Q: What does r2SCAN give for diffusion of the pair of substitutional Mg and a vacancy on Cu sites along the (211) twin boundary in θ-CuAl2 (remark: not checked against measurements; the defect's lowest form includes an antisite, and might come apart)?
A: The segregation energy from the same defect in bulk CuAl2 (negative if bound) is -0.95 eV.